Task: estimate the PET-OMAD-S (machine-learned potential) result for ordered AlAs0.75Sb0.25 (space group R3m) ((0001) biaxial strain, ε_∥ = +2%, ε_⊥ = 0).
Answer: lowest optical phonon at the zone centre (negative if imaginary) 49.17 cm⁻¹

Q: What does PET-OMAD-S (machine-learned potential) give for Sc2InN3 (space group Immm) (applied [100]–[010] shear of +6.75%)?
A: The lowest optical phonon at the zone centre (negative if imaginary) is 140.9 cm⁻¹.

Task: estimate the PBE result for NaGa4 (space group I4/mmm) (-2.4% equibiaxial strain in (001)).
Answer: lowest optical phonon at the zone centre (negative if imaginary) 40.78 cm⁻¹

Q: What does r2SCAN give for SiGe (space group P63mc) (-4.5% biaxial strain in the (0001) plane)?
A: The lowest optical phonon at the zone centre (negative if imaginary) is 55.04 cm⁻¹.

Task: estimate the PBE+D3(BJ) result for MoSeTe (space group R3m) (+1.5% shear strain between [1-100] and [0001]).
Answer: lowest optical phonon at the zone centre (negative if imaginary) 138.1 cm⁻¹, mean electronic relative permittivity 16.82 and long-wavelength refractive index (mean over directions) 4.101

Q: What does PBE give for In4PAs3 (space group P3m1)?
A: The lowest optical phonon at the zone centre (negative if imaginary) is 33.18 cm⁻¹.

Task: estimate the PBEsol result for CdTe (uniaxially strained by +1.2% along [001]).
Answer: lowest optical phonon at the zone centre (negative if imaginary) 141.4 cm⁻¹

Task: estimate the MACE-MPA-0 (machine-learned potential) result for CdHgS2 (space group P-4m2) (-2% uniaxial strain along [110]).
Answer: lowest optical phonon at the zone centre (negative if imaginary) 32.43 cm⁻¹

Task: estimate the SevenNet-l3i5 (machine-learned potential) result for ZrVN2 (space group P-3m1).
Answer: lowest optical phonon at the zone centre (negative if imaginary) 132.9 cm⁻¹

Q: What does MACE-MPA-0 (machine-learned potential) give for HfW2VO8 (space group P2/m)?
A: The lowest optical phonon at the zone centre (negative if imaginary) is -183.6 cm⁻¹.

Q: What does PET-MAD-S 1.6 (machine-learned potential) give for TiVSi2 (space group R-3m)?
A: The lowest optical phonon at the zone centre (negative if imaginary) is 231.5 cm⁻¹.

Task: estimate the MACE-MPA-0 (machine-learned potential) result for NiSi (space group Pmmn) (P = 12 GPa) (remark: doubtful: it relaxed to a cell whose proportions differ from the given one's by over 8%).
Answer: lowest optical phonon at the zone centre (negative if imaginary) 170.7 cm⁻¹